Calculated properties

Sb diffusion along the Rh(111)/Ti-terminated TiN(111) coincidence interface, coincidence-site match of 16:13 surface cells, θ = 13.9°, TiN strain -0.4%, -0.4%
functional: DFT (PBEsol)
remark: the same calculation in r2SCAN missed its lab check; an idealized interface
energy of substitutional Sb relative to the lowest-energy Sb configuration there: 0.00 eV
energy of the Sb_Rh–v_Rh pair above the most favourable Sb configuration there: 1.18 eV